{"compound": "CaRhNiSi2", "space_group": "I-4m2", "system": "+2.4% uniaxial strain along [110], other dimensions held", "method": "DFT-r2SCAN", "remark": "without LO-TO splitting", "highest zone-center phonon [cm-1]": 369}
{"compound": "RuNi3Si2", "space_group": "P4mm", "method": "DFT-PBEsol", "remark": "without LO-TO splitting", "highest zone-center phonon [cm-1]": 478}
{"compound": "La3YIn4S12", "space_group": "Pm", "method": "DFT-r2SCAN", "remark": "doubtful: the cell and its end members may not have kept one structure", "energy of mixing from YInS3 and LaInS3 in the Pnma structure [meV/atom]": 2.756}
{"compound": "Cs2AgRhCl6", "space_group": "P-3m1", "system": "-1% biaxial strain in the (10-10) plane", "method": "DFT-PBEsol", "static dielectric constant": 7}